DFT results

compound & space group & system & functional & remark & result \\
\hline
orthorhombic Cd4PTe2Br & Pmm2 & +0.8% uniaxial strain along [100] & PET-OMat-S+D3(BJ) (machine-learned potential) & - & strain-induced change in total energy 0.257 meV atom⁻¹; uniaxial stress (tension positive) 0.320 GPa \\
rhombohedral In2S3 & R-3c & +0.8% biaxial strain in the (0001) plane & PBE & - & strain-induced change in total energy 1.185 meV atom⁻¹; average in-plane stress (σ_xx + σ_yy)/2 (tensile > 0) 1.071 GPa \\
orthorhombic Ag2S & Cmcm & +3% uniaxial strain along [100] & MACE-MPA-0+D3(BJ) (machine-learned potential) & doubtful: it relaxed to a cell whose proportions differ from the given one's by over 8% & strain-induced change in total energy 3.448 meV atom⁻¹; uniaxial stress (tension positive) 1.881 GPa \\
Sb2Te2Se & - & nanosheet, +1% biaxial strain in its plane & PET-OMAD-S (machine-learned potential) & - & strain-induced change in total energy 0.748 meV atom⁻¹; average in-plane stress (tensile positive) 0.290 N/m \\
CuAu-ordered Ga0.5Al0.5N & P-4m2 & -1.5% uniaxial strain along [001] & PBE & - & strain-induced change in total energy 1.317 meV atom⁻¹; uniaxial stress (tension positive) -2.414 GPa \\
monoclinic BaNCSCl & P21/m & -1.5% uniaxial strain along [010] & PBEsol & - & strain-induced change in total energy 0.489 meV atom⁻¹; uniaxial stress (tension positive) -0.463 GPa \\
double perovskite MgLa2TiO6 & - & +1.6% uniaxial strain along [100], other dimensions held & PBEsol & - & strain-induced change in total energy 2.515 meV atom⁻¹; uniaxial stress (tension positive) 4.581 GPa \\
monoclinic KHAs2O6 & P21/c & +1.2% biaxial strain in the (100) plane & PET-OMat-S (machine-learned potential) & - & strain-induced change in total energy 1.113 meV atom⁻¹; average in-plane stress (σ_xx + σ_yy)/2 (tensile > 0) 0.631 GPa \\